amorphous In-Ga-O with In:Ga = 2:1, O atom (bonded to 3 In and 1 Ga; 2.96 Å from the defect) at interstitial H (charge +1; as a hydroxyl; nearest metals In at 2.5 Å, In at 2.6 Å, In at 2.8 Å, Ga at 2.9 Å and In at 3.0 Å)
functional: r2SCAN
remark: not checked against measurements; a learned potential made the glass; includes a lasting rearrangement of the glass; without the cell's charged background, about 0.2 eV higher per unit of positive charge; with the core hole its sign may differ
initial-state O 1s core-level shift (CLS) from the mean O binding energy in the defect-free film: -0.03 eV
initial-state contribution to the O 1s binding energy shift, referenced to the same atom with no defect present: 0.03 eV

amorphous In-Zn oxide (In:Zn = 5:1), O atom (bonded to 3 In and 1 Zn; 3.16 Å from the defect) at interstitial H (charge +1; as a hydroxyl; nearest metals In at 2.5 Å, In at 2.6 Å, In at 2.7 Å, In at 2.8 Å and In at 3.2 Å)
functional: r2SCAN
remark: not checked against measurements; a learned potential made the glass; without the cell's charged background, about 0.2 eV higher per unit of positive charge; with the core hole its sign may differ
initial-state O 1s core-level shift (CLS) from the mean O binding energy in the defect-free film: 0.29 eV
initial-state contribution to the O 1s binding energy shift, referenced to the same atom with no defect present: 0.04 eV

amorphous In-Zn-O with In:Zn = 1:2, O atom (bonded to 2 In and 2 Zn; 3.48 Å from the defect) at two interstitial H from a split H2 (charge 0; as one H on metal and a hydroxyl; the metals nearest to either H are Zn at 1.6 Å, Zn at 2.4 Å, Zn at 2.4 Å, Zn at 2.5 Å and In at 2.6 Å)
functional: r2SCAN
remark: not checked against measurements; a learned potential made the glass; with the core hole its sign may differ
initial-state O 1s core-level shift (CLS) from the mean O binding energy in the defect-free film: -0.01 eV
initial-state contribution to the O 1s binding energy shift, referenced to the same atom with no defect present: 0.01 eV

amorphous In-Ga-O with In:Ga = 1:1, O atom (bonded to 2 In and 1 Ga; 3.34 Å from the defect) (the lower in shift of 2 such) at an O vacancy with one H 3.4 Å away (charge -1; as H on metal; the missing O was bonded to 3 In and 1 Ga; the metals nearest to the vacant site are In at 1.5 Å, In at 2.0 Å, Ga at 2.2 Å, In at 3.3 Å and Ga at 3.6 Å)
functional: r2SCAN
remark: not checked against measurements; a learned potential made the glass; metals trap two of the electrons, and in HSE06 such forms are almost never as stable as charge +1; without the cell's charged background, about 0.2 eV higher per unit of positive charge; with the core hole its sign may differ
initial-state O 1s core-level shift (CLS) from the mean O binding energy in the defect-free film: -0.15 eV
initial-state contribution to the O 1s binding energy shift, referenced to the same atom with no defect present: -0.34 eV

amorphous In-Ga-O with In:Ga = 3:1, O atom (bonded to 4 In; 2.83 Å from the defect) at an O vacancy holding one H (charge +1; as H on metal; the missing O was bonded to 4 In; nearest metals In at 1.9 Å, In at 2.3 Å, In at 2.6 Å, In at 2.8 Å and In at 3.3 Å)
functional: r2SCAN
remark: not checked against measurements; a learned potential made the glass; without the cell's charged background, about 0.2 eV higher per unit of positive charge; with the core hole its sign may differ
initial-state O 1s core-level shift (CLS) from the mean O binding energy in the defect-free film: 0.04 eV
initial-state contribution to the O 1s binding energy shift, referenced to the same atom with no defect present: 0.04 eV

amorphous In-Ga-O with In:Ga = 1:2, O atom (bonded to 1 In and 2 Ga; 2.95 Å from the defect) at interstitial H (charge -1; as H on metal; nearest metals Ga at 1.5 Å, Ga at 1.9 Å, Ga at 2.8 Å, In at 3.0 Å and Ga at 3.1 Å)
functional: r2SCAN
remark: not checked against measurements; a learned potential made the glass; usually not the lowest form at this charge; without the cell's charged background, about 0.2 eV higher per unit of positive charge; with the core hole its sign may differ
initial-state O 1s core-level shift (CLS) from the mean O binding energy in the defect-free film: 0.57 eV
initial-state contribution to the O 1s binding energy shift, referenced to the same atom with no defect present: 0.10 eV

amorphous Ga-Zn oxide (Ga:Zn = 2:1), O atom (bonded to 2 Ga and 1 Zn; 2.45 Å from the defect) at interstitial H (charge -1; as H on metal; nearest metals Zn at 1.6 Å, Ga at 1.9 Å, Ga at 2.9 Å, Ga at 2.9 Å and Ga at 3.0 Å)
functional: r2SCAN
remark: not checked against measurements; a learned potential made the glass; usually not the lowest form at this charge; without the cell's charged background, about 0.2 eV higher per unit of positive charge; with the core hole its sign may differ
initial-state O 1s core-level shift (CLS) from the mean O binding energy in the defect-free film: -0.76 eV
initial-state contribution to the O 1s binding energy shift, referenced to the same atom with no defect present: -0.26 eV

amorphous InGaZnO_x (In/Ga/Zn molar ratio 4/1/1), O vacancy holding one H (charge -1; with two electrons trapped on metals)
functional: r2SCAN
remark: not checked against measurements; a learned potential made the glass; without the cell's charged background, about 0.2 eV higher per unit of positive charge; with the core hole its sign may differ; most sites may ionize in a larger cell; some sites aren't minima in HSE06; some sites include a lasting rearrangement of the glass; most sites are probably less stable than at charge +1
initial-state O 1s BE shift (avg. over O within 4 Å of the defect vs. same atoms without it, avg. of 23 sites): -0.05 eV
initial-state O 1s binding energy shift (averaged over O atoms within 4 Å of the defect, relative to the same atoms in the defect-free structure, minimum of 23 sites): -0.18 eV
initial-state O 1s BE shift (avg. over O within 4 Å of the defect vs. same atoms without it, max. of 23 sites): 0.07 eV